Calculated properties

BaPt2Sn (Pmmn, #59)
functional: r2SCAN
modulus of elasticity in shear: 21.4 GPa
modulus of elasticity: 57.8 GPa
Poisson ratio (ν): 0.35
mass density: 10.3 g/cc
K: 62.0 GPa
universal elastic anisotropy (A_U): 1.3

K3BeF5 (I4/mcm, #140)
functional: r2SCAN
modulus of elasticity in shear: 20.5 GPa
modulus of elasticity: 51.7 GPa
Poisson ratio (ν): 0.26
mass density: 2.73 g/cc
K: 36.1 GPa
universal elastic anisotropy (A_U): 0.28

Ca2Pd3Sb2 (C2/m, #12)
functional: r2SCAN
modulus of elasticity in shear: 23.3 GPa
modulus of elasticity: 63.6 GPa
Poisson ratio (ν): 0.36
mass density: 7.01 g/cc
K: 76.8 GPa
universal elastic anisotropy (A_U): 1.2

LaGa2Al2 (I4/mmm, #139)
functional: r2SCAN
modulus of elasticity in shear: 36.9 GPa
modulus of elasticity: 95.6 GPa
Poisson ratio (ν): 0.30
mass density: 5.44 g/cc
K: 78.0 GPa
universal elastic anisotropy (A_U): 0.27

CuNiFe4O8 (C2/m, #12)
functional: r2SCAN+U
modulus of elasticity in shear: 70.9 GPa
modulus of elasticity: 189 GPa
Poisson ratio (ν): 0.34
mass density: 5.36 g/cc
K: 193 GPa
universal elastic anisotropy (A_U): 0.30
expt.: Cu0.5Ni0.5Fe2O4 (alloy, spinel, Fd-3m): density 5.36 g/cm³ (ceramic, 298 K, X-ray density, X-ray diffraction)

TaV5Mo6 (Immm, #71)
functional: r2SCAN
modulus of elasticity in shear: 66.6 GPa
modulus of elasticity: 183 GPa
Poisson ratio (ν): 0.37
mass density: 9.51 g/cc
K: 236 GPa
universal elastic anisotropy (A_U): 1.1

Sr2CaPt7Al2 (R-3m, #166)
functional: r2SCAN
modulus of elasticity in shear: 56.3 GPa
modulus of elasticity: 147 GPa
Poisson ratio (ν): 0.31
mass density: 12 g/cc
K: 129 GPa
universal elastic anisotropy (A_U): 0.27

Ti2Ga2Al (P4/m, #83)
functional: r2SCAN
modulus of elasticity in shear: 82.9 GPa
modulus of elasticity: 202 GPa
Poisson ratio (ν): 0.22
mass density: 5.60 g/cc
K: 120 GPa
universal elastic anisotropy (A_U): 0.30

La8Sn5As (I-4)
functional: r2SCAN
modulus of elasticity in shear: 26.6 GPa
modulus of elasticity: 67.6 GPa
Poisson ratio (ν): 0.27
mass density: 6.38 g/cc
K: 49.6 GPa
universal elastic anisotropy (A_U): 0.23

W3CoB3 (Cmcm)
functional: r2SCAN
modulus of elasticity in shear: 223 GPa
modulus of elasticity: 554 GPa
Poisson ratio (ν): 0.24
mass density: 14.9 g/cc
K: 361 GPa
universal elastic anisotropy (A_U): 0.11

Rb2YBiSe4 (P2/m)
functional: r2SCAN+rVV10
modulus of elasticity in shear: 23.6 GPa
modulus of elasticity: 59.1 GPa
Poisson ratio (ν): 0.25
mass density: 5.27 g/cc
K: 39.8 GPa
universal elastic anisotropy (A_U): 1.0

AgAlCr4Te8 (F-43m, #216)
functional: r2SCAN+rVV10
modulus of elasticity in shear: 24.7 GPa
modulus of elasticity: 65.1 GPa
Poisson ratio (ν): 0.32
mass density: 6.04 g/cc
K: 59.3 GPa
universal elastic anisotropy (A_U): 0.25

Heusler Rh2CuSn (Fm-3m, #225)
functional: r2SCAN
modulus of elasticity in shear: 72.3 GPa
modulus of elasticity: 194 GPa
Poisson ratio (ν): 0.34
mass density: 11.1 g/cc
K: 200 GPa
universal elastic anisotropy (A_U): 1.3

Ti2FeIrSb2 (R3m, #160)
functional: r2SCAN
modulus of elasticity in shear: 64.1 GPa
modulus of elasticity: 165 GPa
Poisson ratio (ν): 0.29
mass density: 8.76 g/cc
K: 131 GPa
universal elastic anisotropy (A_U): 0.02

K2Ag(CO3)2 (C2/m, #12)
functional: r2SCAN
modulus of elasticity in shear: 13.9 GPa
modulus of elasticity: 36.3 GPa
Poisson ratio (ν): 0.31
mass density: 3.23 g/cc
K: 24.1 GPa
universal elastic anisotropy (A_U): 3.3

Sc4PtGa3 (Pmm2, #25)
functional: r2SCAN
modulus of elasticity in shear: 48.2 GPa
modulus of elasticity: 123 GPa
Poisson ratio (ν): 0.28
mass density: 6.28 g/cc
K: 90.4 GPa
universal elastic anisotropy (A_U): 1.6

DyAl3 (Pm-3m)
functional: r2SCAN
modulus of elasticity in shear: 72.6 GPa
modulus of elasticity: 169 GPa
Poisson ratio (ν): 0.17
mass density: 5.33 g/cc
K: 84.6 GPa
universal elastic anisotropy (A_U): 0.00
expt.: DyAl3 (phase not stated): density 5.267 g/cm³ (X-ray density)

KVO2(SO4) (P212121, #19)
functional: r2SCAN
modulus of elasticity in shear: 15.5 GPa
modulus of elasticity: 39.4 GPa
Poisson ratio (ν): 0.28
mass density: 2.89 g/cc
K: 27.7 GPa
universal elastic anisotropy (A_U): 0.59

TiPt6Sn (P4/mmm, #123)
functional: r2SCAN
modulus of elasticity in shear: 79.0 GPa
modulus of elasticity: 213 GPa
Poisson ratio (ν): 0.35
mass density: 17.7 g/cc
K: 234 GPa
universal elastic anisotropy (A_U): 0.22

Ba2GeTe2Se2 (P21/m, #11)
functional: r2SCAN+rVV10
modulus of elasticity in shear: 14.7 GPa
modulus of elasticity: 37.9 GPa
Poisson ratio (ν): 0.29
mass density: 5.34 g/cc
K: 29.8 GPa
universal elastic anisotropy (A_U): 1.6

Zn2SiO5 (Imm2, #44)
functional: r2SCAN
modulus of elasticity in shear: 31.8 GPa
modulus of elasticity: 86.3 GPa
Poisson ratio (ν): 0.36
mass density: 3.66 g/cc
K: 97.2 GPa
universal elastic anisotropy (A_U): 0.66

AgBiSnS4 (Imma, #74)
functional: r2SCAN+rVV10
modulus of elasticity in shear: 17.5 GPa
modulus of elasticity: 48.0 GPa
Poisson ratio (ν): 0.37
mass density: 5.52 g/cc
K: 63.4 GPa
universal elastic anisotropy (A_U): 1.1

BaSr2O3 (Immm, #71)
functional: r2SCAN
modulus of elasticity in shear: 49.4 GPa
modulus of elasticity: 124 GPa
Poisson ratio (ν): 0.26
mass density: 5.38 g/cc
K: 85.9 GPa
universal elastic anisotropy (A_U): 0.03

La8SbP3Te4 (R-3m)
functional: r2SCAN+rVV10
modulus of elasticity in shear: 36.3 GPa
modulus of elasticity: 92.0 GPa
Poisson ratio (ν): 0.27
mass density: 6.05 g/cc
K: 65.5 GPa
universal elastic anisotropy (A_U): 1.6